Calculated properties

formula; symmetry; case; theory; elastic-constant Debye temperature T_D [K]
BiCuBaSe3; P21/m, monoclinic; -; GGA-PBEsol; 207.5
MgRb2GeTe4; I-42m, tetragonal; -; GGA-PBEsol; 144.4
IrNaSe2; R3m, rhombohedral; -; GGA-PBEsol; 210.7
ScYB4; Pmma, orthorhombic; 2 + 2 superlattice; GGA-PBEsol; 913.4
Al5NP3As; Imm2, orthorhombic; -; GFN1-xTB (tight binding); 435.3
CuNiGaAl; P4mm; -; GGA-PBEsol; 380.7
ordered Zn0.25Cd0.5Hg0.25Se; Cm, monoclinic; -; GAM; 178.0
LuTl2InCl6; R3; -; GGA-PBEsol; 96.53